DFT results

| Formula | Symmetry | Functional | Result |
|---|---|---|---|
| KAlSiO4 | I-4 | DFT (r2SCAN) | calculated band gap 5.4 eV |
| K₂BrClF₂ | C2/m | r2SCAN+rVV10 | formation energy -2.0 eV per atom |
| LiSi(HF₂)F₄ | C2/c | r2SCAN+rVV10 | volume 12 Å³ per atom |
| HfSnO₄ | Cmmm | a calculation of effective masses (r2SCAN on HSE06's structure, without spin-orbit coupling) | mean hole mass 1.84 mₑ; density-of-states mass of the electrons 0.37 mₑ; electron mass in the lightest direction 0.35 mₑ; electron mass in the heaviest direction 0.43 mₑ; electrons' distance to the next band at their edge 2.01 eV; density-of-states mass of the holes 1.79 mₑ |